DFT results

Crystal	Symmetry	Theory	Ir-site V_zz [×10²¹ V/m²]	Asymmetry parameter η of the Ir EFG tensor	Magnitude of the Ir quadrupole coupling constant [MHz]	Highest nuclear quadrupole resonance frequency of iridium [MHz]
Ir₂Pt₃V₃	Immm, No. 71	DFT-r2SCAN	2.95	0.80	58.2	32.0